Computed values

At the r²SCAN level, TlAl(SO₄)₂ (space group P3̄m1) shows a r2SCAN gap without the coupling of 5.62 eV.
According to r²SCAN, Pt2ScO6 (space group P-31m) has an elastic constant (C11) of 321 GPa, an elastic constant (C12) of 177 GPa, an elastic constant (C13) of 145 GPa, an elastic constant (C33) of 186 GPa, an elastic constant (C44) of 95.4 GPa and an elastic constant (C15) of 2.1 GPa.